Computed values

Crystal; Method; Remark; Log10 of the forward rate constant in s⁻¹ (200 °C); Log10 of the forward rate constant in s⁻¹ (300 °C); Log10 of the forward rate constant in s⁻¹ (400 °C); Log10 of the backward rate constant in s⁻¹ (300 °C, per site at unit coverages); Log10 of the reaction probability per collision from the gas (300 °C)
reaction Ru(CH3)Cp(CO)2* → RuCp(CO)2* + CH3* on Ru(0001); harmonic transition-state theory on optB88-vdW//rev-vdW-DF2; "the same calculation in rev-vdW-DF2 missed its lab check on barriers; it probably has a faster way to split"; 9.1; 9.8; 10.3; -0.7; 0.0